Computed values

With RPBE, we obtain for diffusion of the substitutional In–V_Ni complex along the [1-10]-axis Σ3 (111) symmetric tilt grain boundary of NiAl (CsCl type) (remark: not checked against measurements; a lower path may exist) an activation energy for migration along [1-10] of 2.73 eV, an activation energy for migration along [11-2] of 2.73 eV, a minimum migration barrier over directions, relative to the bulk value of 0.38 eV and a migration barrier in the easiest direction minus the bulk's, plus the segregation energy of -1.28 eV.

Calculations on an O vacancy near the interface of Al-doped HfO2/SiO2 on Si(001) (0.8 Å into the amorphous SiO2 from interface 2, the first interface of SiO2 with HfO2, total charge 0, reaction: Si-Si + a free H atom → Si• + H-Si, or a bridge of H) with HISS (remark: one path at one site in one model; may include a change elsewhere in the stack; not checked against measurements) yield a barrier for the forward reaction of 0.05 eV, an activation energy of the reverse reaction of 0.96 eV and an energy of the final state relative to the initial state of -0.91 eV.

Calculations on a Ga atom (bonded to 4 O; 3.53 Å from the defect) at an O vacancy (charge 0; the missing O was bonded to 2 In and 1 Zn; nearest metals In at 1.9 Å, Zn at 2.3 Å, Zn at 2.6 Å, In at 2.7 Å and Zn at 3.2 Å) in amorphous In-Ga-Zn oxide (In:Ga:Zn = 2:1:2) with r2SCAN (remark: not checked against measurements; a learned potential made the glass; it may ionize in a larger cell; with the core hole its sign may differ) yield a Ga 1s XPS binding energy shift (initial-state approximation) referenced to the mean of all Ga sites in the defect-free film of -0.12 eV and a ΔEB(Ga 1s, initial state) with respect to the same site in the defect-free cell of -0.21 eV.

With PBEsol on HSE06 geometries, we obtain for the Vac_{O}–Ta_{Hf} complex in hafnium zirconate (Pc, No. 7) (polar orthorhombic phase, Hf and Zr in alternate (001) planes, charge -2, spin 1/2, on the O site with 1 Hf and 2 Zr at a mean 2.11 Å, about C1 symmetry, nucleus: Zr with 6 O at 2.03 to 2.31 Å, 3.06 Å from the atom with the most spin) (remark: hardly checked against measurements for such a metal; the isotropic part is numerically unsure by about 3 MHz; the isotropic part lacks core polarization) a ⁹¹Zr Fermi contact term A_iso of -23.8 MHz.

With r2SCAN, we obtain for Zn2SnO4 (P4122) with a 1.56% H fraction on the O sublattice (7.7×10²⁰ cm⁻³) (periodic neutral doping, mixed 3 Zn / 1 Sn neighbour shell, cell fixed at the r2SCAN lattice of the undoped host, site symmetry 1, no SOC) (remark: not checked against measurements) a scattering potential of the dopant for conduction electrons (product of cell volume and r.m.s. matrix element, wave vector change 0.63 Å⁻¹, 1.11 eV from the band edge) of 140 eV Å³.

Calculations on the splitting of an acac ligand from adsorbed Ru(acac)3, giving adsorbed Ru(acac)2 and co-adsorbed acac, on the ruthenium (0001) surface precovered with 5.7 NH per square nanometre (1.59 nm² cell, acac: acetylacetonate) with harmonic transition-state theory on r2SCAN+rVV10//rev-vdW-DF2 (remark: the same calculation in rev-vdW-DF2 missed its lab check on clean surfaces' barriers; the barrier may be far too high, as the path may not begin at the reactant's lowest pose; DFT didn't follow the whole path; may be too fast, as any rise to the separated fragments isn't counted) yield a decadic logarithm of the forward rate coefficient in s⁻¹ at 200 °C of 2.7, a decadic logarithm of the forward rate coefficient in s⁻¹ at 300 °C of 4.4 and a decadic logarithm of the forward rate coefficient in s⁻¹ at 400 °C of 5.5.

With optB88-vdW on rev-vdW-DF2 geometries, we obtain for an ordered monolayer of the alcohol C18H38O (R-OH → RO* + ½ H2, R = octadecyl) on bare Pt(111) (5 molecules per nm², 1 per cell) (remark: not checked against measurements) a ΔE_rxn per molecule (vs uncoated surface + gas, negative if favourable) of -1.66 eV.

Calculations on Ca and Hf co-doped wurtzite AlN (8.33% and 8.33% of cation sites, respectively) ((0001) epitaxial film, biaxial strain of 0%, alloy modelled by one Al40Ca4Hf4N48 SQS, spatially uniform P reversal passing through hexagonal BN-like layers) with LDA (remark: the same calculation in r2SCAN+rVV10 missed its lab check; real films switch at far lower fields) yield an intrinsic coercive field from the maximum slope of the switching path, forward of 29.4 MV/cm and an intrinsic switching field from the maximum slope of the energy path, backward of 28.0 MV/cm.